| Crystal | Symmetry | Case | Theory | Ballistic conductance per unit area across the (0001) plane [×10¹⁵ S/m²] | Ballistic conductance per unit area across the (10-10) plane [×10¹⁵ S/m²] | Ballistic conductance per unit area across the (11-20) plane [×10¹⁵ S/m²] | Ballistic conductance per unit area across the (10-11) plane [×10¹⁵ S/m²] |
|---|---|---|---|---|---|---|---|
| LaPtIn | P-62m | relaxed using the r2SCAN functional | r2SCAN meta-GGA | 0.487 | 0.339 | 0.339 | 0.464 |